monolayer GaSe-type InS on a polar monolayer of α-In2Se3-type Ga2Se3, 1×1 on 1×1 cells, the polar layer strained to fit, as the polar layer's dipole switches from away from GaSe-type InS to toward it; rev-vdW-DF2 with spin-orbit coupling (remark: not checked against measurements); change in the mean electrostatic potential at GaSe-type InS's atoms relative to the polar layer's: 0.946 V